DFT results

formula, space group, case, method, remark, result
O vacancy in amorphous In–Ga–Zn–O with a cation ratio In:Ga:Zn of 10:1:1, -, "mean over 7 sites with 4 In around the O site, Fermi level at the conduction band minimum, against ½O2", DFT-HSE06, "a learned potential made the glass; not checked against measurements; some of its traps are shallow in r2SCAN, and may ionise in a larger cell", E_f (q = 0) 3.16 eV
A-La₂O₃, -, "substitutional manganese on the lanthanum site, total magnetic moment 3 μB for q = +1 and 4 μB for q = 0, metastable configuration at q = +1", DFT-r2SCAN, one charge is never the lowest (negative U); may be a broken-symmetry spin state; one vibration describes it poorly; from an extrapolated curve; such values missed their lab check, dimensionless Huang–Rhys coupling constant S for the defect relaxing in charge state +1 from its charge 0 geometry 42
"aqueous conversion of [Co(C2H4O7P2)(H2O)4]²⁻ (octahedral, quartet, ligand bound by 2 phosphoryl O, protonated at alcohol O) to [Co(C2H5O7P2)(OH)(H2O)]²⁻ (tetrahedral, quartet, ligand bound by 2 phosphoryl O, protonated at alcohol O and phosphoryl O)", -, "balanced by liquid water; ligand, in any protonation state: 1-hydroxyethane-1,1-diphosphonate", ωB97M-V/SMD//B3LYP-D4 with no outer waters, not checked against measurements, standard Gibbs free energy change at 25 °C 11.0 kJ/mol
amorphous InGaZnO_x (In/Ga/Zn molar ratio 2/1/2), -, "Ga atom (neighbours O at 1.84, 1.91, 2.07 and 2.20 Å; H at 1.68 Å; nearest metal Zn at 2.91 Å; 1.68 Å from the defect) at an O vacancy holding one H (charge +1; as H on metal; the missing O was bonded to 1 In, 1 Ga and 1 Zn; nearest metals Ga at 1.8 Å, Zn at 1.9 Å, In at 2.2 Å, In at 3.5 Å and Ga at 3.5 Å)", LAK ΔSCF on r2SCAN geometries, "not checked against measurements; a learned potential made the glass; without the cell's charged background, about 0.2 eV higher per unit of positive charge", Ga 2p XPS binding energy shift vs. the mean over Ga atoms in the defect-free film 0.32 eV
GaN, -, "oxygen-vacancy pair (O(N)–V(Ga)), global-minimum configuration found for each charge state", DFT-HSE06, the spin is unsure; not checked against measurements, "acceptor ionization energy (0/−) 1.45 eV; ∂(ε(0/-1) − E_VBM)/∂P -3 meV/GPa; pressure coefficient of the (0/-1) transition level relative to the conduction band, as depth below the CBM 41 meV/GPa"
InGaZnO4, P2/m, "Al on Ga's site next to a vacancy of Zn, Ga and Zn ordered in rows, charge -1, spin 1/2, about C1 symmetry, nucleus: Ga with 4 O at 1.83 to 1.89 Å, 2.39 Å from the atom with the most spin", r2SCAN on HSE06 geometries, this charge is never the stable one; the isotropic part lacks core polarization; in a test radical the isotropic part was over 25% off the all-electron value, gallium-69 contact hyperfine constant -53.2 MHz; ⁶⁹Ga anisotropic hyperfine parameter b (A∥ = a + 2b) 0.96 MHz
bare RuAl(110), -, "surface Al atom (bonded to 6 Ru and 2 Al, and to N and Si of the adsorbate; 0.2 Å above the adsorbate-free surface's top heavy atom) beside reacted SiH2(NMe2)2 (split into C4H12N2Si (on Al and Ru) and 2 × H (on Ru)), coverage 1.00 per nm²", r2SCAN on r2SCAN+rVV10 geometries, other products may be lower, "ground-state partial charge on Al from Bader analysis 1.92 e; final-state partial charge on Al from Bader analysis, including the charge of the core hole 0.61 e"
"cleavage of bromine from surface-bound SiBr₂, with SiBr and Br both staying adsorbed, on tetragonal MoSi₂(112) terminated by silicon", -, -, harmonic transition-state theory on rev-vdW-DF2, this method missed its lab check on barriers; the surface itself rearranges, "log10 of the reverse rate constant in s⁻¹ at 300 °C, per site at unit coverages 8.0"
Mo₃Si, #223, substitutional phosphorus on the molybdenum site, PBEsol + defect scattering theory, not checked against measurements, dilute-limit defect resistivity per at.% 15.1 μΩ cm per at.%
amorphous In-Ga oxide (In:Ga = 1:2), -, "Ga atom (neighbours O at 1.78, 1.95 and 1.97 Å; nearest metal Ga at 2.92 Å; 4.09 Å from the defect) with the most spin in its sphere at an O vacancy (charge +1; the missing O was bonded to 1 In and 2 Ga; nearest metals Ga at 1.7 Å, In at 1.9 Å, Ga at 2.3 Å, In at 2.7 Å and Ga at 3.5 Å)", LAK on r2SCAN geometries, a learned potential made the glass; this form is never the stable one in HSE06, s-projected atomic spin population (PAW sphere) 0.146 electrons; p-orbital spin population in the atom's PAW sphere 0.110 electrons; local d spin magnetization in the PAW sphere 0.001 electrons
polar orthorhombic (Pca21) Hf0.5Zr0.5O2 with Ce on 6.25% of the cation sites, -, "(111) film at +1% biaxial strain, one quasi-random Hf15Zr15Ce2O64 cell, lowest unconstrained path found for polarization reversal in 32 formula units", DFT-PBEsol, not checked against measurements; its saddle is one of uniform reversal, polarisation switching barrier 41.1 meV per formula unit
a-Al₂O₃/a-In₃GaZn₂O₈ stack, -, Ga atom (bonded to 4 O at 1.81 to 1.94 Å; 6.4 Å into the amorphous In3GaZn2O8 from the interface) in a stack, HSE06 ΔSCF, atoms' shifts narrowly missed their lab check; one small model of the interface, Ga 2p XPS peak shift towards higher binding energy from the average position inside the amorphous In₃GaZn₂O₈ 0.15 eV
elementary step Al(CH₃)₂BrCl* → Al(CH₃)₂Cl* + Br* on the Al-terminated (110) surface of γ-TiAl, -, -, optB88-vdW//rev-vdW-DF2, the same calculation in rev-vdW-DF2 missed its lab check, transition-state energy relative to the adsorbed reactant 0.54 eV
β-Ga₂O₃, -, "substitutional arsenic on the oxygen site, charge 0, spin 1/2, on the O site with 3 Ga at a mean 1.91 Å, about Cs symmetry, nucleus: As with 3 Ga at 2.26 to 2.34 Å, part of the defect and with the most spin", r2SCAN on HSE06 geometries, this charge is never the stable one, C_Q(⁷⁵As) 245 MHz; N↑ − N↓ in the atom's Voronoi cell 0.587 electrons
GaSb, #216, "1/2[11̄0](111) slip, shuffle-type slip plane", HSE06 on r2SCAN geometries, not checked against measurements; the cell has little or no gap, γ_usf with in-plane atomic positions held fixed and relaxation along the plane normal 1098 mJ/m²
LiTaO3, R3c, "LiNbO3-type structure, in shear on (11-20) along [1-100], other stresses relaxed", DFT-PBEsol, -, τ_true(γ = 1.4%) 1.25 GPa; τ_true(γ = 3.5%) 3.09 GPa; τ_true(γ = 7%) 5.99 GPa; τ_true(γ = 10.5%) 8.54 GPa; τ_true(γ = 14%) 10.5 GPa
the gas-phase ion-pair formation e⁻ + RuBr(CO)4 → Ru(CO)4⁺ + Br⁻ + e⁻, -, -, r2SCAN-D4//ωB97X-D3(BJ), not checked against measurements, thermochemical threshold at 0 K 6.86 eV
bare Si(100) slab with p(2×2) dimer buckling, -, surface Si atom (bonded to 3 Si; level with the surface's top heavy atom; one of 4 alike), HSE06 ΔSCF on r2SCAN+rVV10 geometries, -, "Si 2p3/2 CEBE (vs. vacuum, calibrated to one measured line) 103.81 eV; Si 2p3/2 binding energy shift relative to the substrate peak -0.48 eV"
"carbon at a Σ5 coincidence-site-lattice symmetric tilt boundary in fcc Ir, (210) plane and [001] tilt axis", -, "interstitial, 3.03 solute atoms/nm²", PBEsol with spin–orbit coupling + Landauer transport, the same calculation in r2SCAN missed its lab check on pure metals' clean boundaries; may not be converged, ΔRA relative to the clean boundary 0.057 fΩ m²; specific resistance 0.553 fΩ m²; mean electron reflectance 52.0 %; Landauer conductance per unit area 0.9394 ×10¹⁵ S/m²
gas-phase fragmentation of PH(OH)⁺ to H⁺ and neutral P(OH), -, -, ωB97M-V//ωB97X-D3(BJ), not checked against measurements, dissociation energy D_0 8.40 eV
one K atom on free-standing monolayer 1H-WSe2 with two neighbouring Se vacancies in the upper face, -, where it lands from below, r2SCAN+rVV10, this method missed its lab check, atom height above the monolayer mid-plane -4.23 Å
"Si(110), with one H on each top Si atom versus amorphous SiO2 with 4.1 OH per nm²", -, "initial uptake of PCl3 with no inhibitor, precursor at 10 Pa", transition-state theory on HSE06-D3(BJ)//r2SCAN+rVV10 (no better than guessing on published processes), "r2SCAN+rVV10 missed its lab check on sticking probabilities; first steps on ideal surfaces, not a film's selectivity; one patch of a glass that a learned potential made; the slab has a lower form; this approach missed its lab check on selectivity", log10 of the uptake rate on H-terminated Si(110) over that on SiO2 (600 °C) -4.2
gaseous RuH2(CO), -, name: carbonyldihydridoruthenium, CCSD(T)//ωB97X-D3(BJ), not checked against measurements, first vertical ionization energy 8.66 eV; VEA 0.58 eV; adiabatic electron affinity E_ea 1.06 eV; VDE (anion) 2.47 eV
Rh(211) with adsorbed CH₂CHCHCH₂, -, -, detailed balance with unit sticking on rev-vdW-DF2, this method missed its lab check on binding energies, log10 k_des(200 °C) in s⁻¹ -12.6; log10 k_des(300 °C) in s⁻¹ -7.4; log10 k_des(400 °C) in s⁻¹ -3.7